Al2Ni3In in R-3m by PET-OMat-S (machine-learned potential) => C44 36.92 GPa, VRH Poisson's ratio 0.352, polycrystalline longitudinal sound velocity 5.215 km/s, vt (polycrystal) 2.491 km/s, Debye temperature from elastic constants 343.1 K
tetragonal La₂SrTe₂F₄ in #139 by SevenNet-0+D3(BJ) (machine-learned potential) => C44 25.98 GPa, VRH Poisson's ratio 0.304, polycrystalline longitudinal sound velocity 3.989 km/s, vt (polycrystal) 2.118 km/s, Debye temperature from elastic constants 255.5 K
trigonal Mo₂WTa₂C₅ in #156 by DFT (PBEsol) => C44 195.6 GPa, VRH Poisson's ratio 0.249, polycrystalline longitudinal sound velocity 7.136 km/s, vt (polycrystal) 4.127 km/s, Debye temperature from elastic constants 620.5 K
tetragonal Ga₅P₃Sb₂ in #119 by PET-OMat-S (machine-learned potential) => C44 45.37 GPa, VRH Poisson's ratio 0.247, Vickers hardness HV from an empirical formula 5.447 GPa, polycrystalline longitudinal sound velocity 4.786 km/s, vt (polycrystal) 2.774 km/s, Debye temperature from elastic constants 316.6 K
CaTiO3 in R-3 by PET-OMAD-S (machine-learned potential) => C44 58.04 GPa, Γ-point frequency of the computational cell's topmost phonon branch 681.1 cm-1, VRH Poisson's ratio 0.310, polycrystalline longitudinal sound velocity 7.697 km/s, vt (polycrystal) 4.036 km/s, Debye temperature from elastic constants 588.4 K [experiment: CaTiO3 (Pnma): Debye temperature = 750 K (calorimetric, from low-temperature heat capacity); CaTiO3 (perovskite, Pnma): Poisson's ratio = 0.25, longitudinal speed of sound = 8.84 km/s (isotropic aggregate value), transverse speed of sound = 5.07 km/s (isotropic aggregate)]
BaCu2SiS4 in I-42m by MACE-MPA-0 (machine-learned potential) => C44 22.59 GPa, VRH Poisson's ratio 0.406, polycrystalline longitudinal sound velocity 4.102 km/s, vt (polycrystal) 1.635 km/s, Debye temperature from elastic constants 198.6 K
tetragonal MgCaSe₂ in #123 by MACE-MPA-0 (machine-learned potential) => C44 31.35 GPa, VRH Poisson's ratio 0.238, polycrystalline longitudinal sound velocity 5.069 km/s, vt (polycrystal) 2.973 km/s, Debye temperature from elastic constants 340.1 K
rhombohedral InScS₂ in #166 by PET-OMAD-S (machine-learned potential) => C44 25.86 GPa, VRH Poisson's ratio 0.264, polycrystalline longitudinal sound velocity 4.598 km/s, vt (polycrystal) 2.603 km/s, Debye temperature from elastic constants 309.6 K